1. gas-phase reaction InMe2(StBu) → InMe2(SH) + Me2C=CH2: transition-state theory on r2SCAN-D4//PBE0-D3(BJ) (remark: not checked against measurements) lg(k∞/s⁻¹) at T = 400 °C -0.8